First-principles data

When SrCa3Mg in Pm-3m is calculated with r²SCAN, the C11 is 21.1 GPa, the C12 is 16.2 GPa and the C44 is 10.4 GPa.